Computed values

* matlockite-type BaBrF (P4/nmm), at 600 K: r2SCAN+rVV10 κ_lat (a axis) 1.6 W m⁻¹ K⁻¹, lattice thermal conductivity κ_l in the b direction 1.6 W m⁻¹ K⁻¹, lattice thermal conductivity along [001] 1.1 W m⁻¹ K⁻¹
* rhombohedral CdInAsS (R3m, No. 160), calculated at 600 K: r2SCAN+rVV10 κ_ph 4.8 W m⁻¹ K⁻¹, lattice thermal conductivity κ_l in the absence of isotopic disorder 4.9 W m⁻¹ K⁻¹, lattice thermal conductivity at a grain size of 100 nm 2.8 W m⁻¹ K⁻¹, phonon thermal diffusivity D_ph 3.2 mm²/s, isochoric heat capacity per unit volume 1.53 MJ/(m³ K), heat-capacity-weighted mean anharmonic linewidth relative to frequency (%) 2.8